Computed values

[HSE06] lithium zirconium sulfide Li₄ZrS₄ in I-42m: theoretical smallest direct gap = 4.349 eV
[HLE17] Ge₅C₃ in P-4m2: density of states within about 0.2 eV of the Fermi level = 0.239 states/eV per atom
[r²SCAN] GaGeO₃ in P-31m: theoretical band gap = 3.00 eV
[SOGGA] MgZrZnSn intermetallic in Pmmm: density of states within about 0.2 eV of the Fermi level = 0.351 states/eV per atom, mean Fermi velocity = 6.423 10⁵ m/s
[HSE06] CoCuAu8 in Cmmm (remark: not the ground state): theoretical band gap = 0.00 eV
[r²SCAN+rVV10] SnPbSi2Te6 in P312 (remark: doubtful: the cell and its end members may not have kept one structure): energy of mixing from SnSiTe3 and PbSiTe3 in the P-31m structure = -16.57 meV/atom
[PBEsol] B6P in R-3m, at 10 GPa: change in volume = -4.394 %
[PET-OMAD-S (machine-learned potential)] iridium nickel silicide Ir₄NiSi₂ in R-3m, (0001) biaxial strain, ε = +1.5%: energy relative to the unstrained cell = 8.162 meV/atom, mean in-plane stress, positive in tension = 6.423 GPa
[HSE06] B19 TiPt in Pmma: formation energy = -1.05 eV per atom
[revTPSS] Ti₂Rh intermetallic in I4/mmm, -2% [001] uniaxial strain: density of states within about 0.2 eV of the Fermi level = 0.478 states/eV per atom, mean Fermi velocity = 4.013 10⁵ m/s, energy relative to the unstrained cell = 4.414 meV/atom, uniaxial stress, positive in tension = -3.920 GPa
[r²SCAN] In₅Al₂As₄P₃ in R3m: volume = 25.7 Å³ per atom
[HSE06] ordered Ge₀.₇Si₀.₃ in R3m, (11-20) biaxial strain, ε = +0.8%: volume = 22.3 Å³ per atom
[MS2] MoAu₂ intermetallic in Fd-3m: formation energy = 0.70 eV per atom
[r²SCAN] ordered In₀.₇₅Ga₀.₂₅Sb in P-43m: formation energy = -0.23 eV per atom
[TASK] GeHfO₄ in Cmmm: hole mass (harmonic mean over directions) = 1.887 m_e
[PET-OMAD-S (machine-learned potential)] BaLaAg2Zn2 in P-3m1: elastic constant C44 = 10.59 GPa, Poisson's ratio (Hill average) = 0.354, longitudinal speed of sound in a polycrystal = 3.018 km/s, transverse speed of sound in a polycrystal = 1.433 km/s, elastic Debye temperature = 163.7 K
[r²SCAN] Heusler ScAg₂In: density of states within about 0.2 eV of the Fermi level = 0.372 states/eV per atom, mean Fermi velocity = 6.444 10⁵ m/s, Drude plasma energy (mean over directions) = 4.672 eV, resistivity times mean free path, ρλ (mean over directions) = 15.02 10⁻¹⁶ Ω m²
[PBEsol] VCr intermetallic in Pm-3m: volume = 11.9 Å³ per atom
[r²SCAN+SOC] WGa₂ intermetallic in R-3m: formation energy = 0.57 eV per atom
[HSEsol] NbCo3Al2 in P4/mmm, at 5 GPa (remark: without LO-TO splitting): highest zone-center phonon = 421 cm⁻¹
[HSE06] Cd₂InBi intermetallic in P4/mmm: volume = 26.3 Å³ per atom
[PBEsol] Hg₂Be₃S₂Te₃ in Imm2 (remark: without LO-TO splitting): highest zone-center phonon = 516 cm⁻¹
[PET-OMat-S (machine-learned potential)] CrFe₂Pd₂ intermetallic in I4/mmm: shear modulus (Hill average) = 65.57 GPa, Young's modulus (Hill average) = 175.1 GPa, elastic constant C11 = 288.0 GPa, elastic constant C12 = 88.47 GPa, elastic constant C13 = 151.6 GPa, elastic constant C33 = 235.5 GPa
[r²SCAN] magnesium cadmium oxide Mg₂CdO₃ in P-3m1, at p = 4 GPa: theoretical smallest direct gap = 2.950 eV
[r²SCAN] ordered K₀.₅Na₀.₅CuTe₀.₂₅Se₀.₇₅ in Cm: formation energy = -0.73 eV per atom
[PBEsol] infinite-layer SrCuO2 in P4/mmm, +1.5% uniaxial strain along [100]: volume = 13.0 Å³ per atom
[r²SCAN+D3(BJ)] rock-salt MgSe in Fm-3m, +1.2% [001] uniaxial strain: static dielectric constant = 16.4
[LDA] Ta₅Ru intermetallic in C2/m: theoretical band gap = 0.00 eV
[r²SCAN] MnSi2 in I4/mcm: lowest optical phonon at the zone centre (negative if imaginary) = 122.5 cm⁻¹
[HISS] Cu₂ZnZrS₂Te₂ in Fmm2, at p = 4 GPa: theoretical band gap = 1.97 eV
[HSE06] ordered ZrS₀.₅Se₀.₅Te in Imm2: density of states within about 0.2 eV of the Fermi level = 0.118 states/eV per atom
[SevenNet-0 (machine-learned potential)] ordered K₀.₅Na₀.₅CaIBr₂ in Amm2 (remark: without LO-TO splitting): highest zone-center phonon = 188 cm⁻¹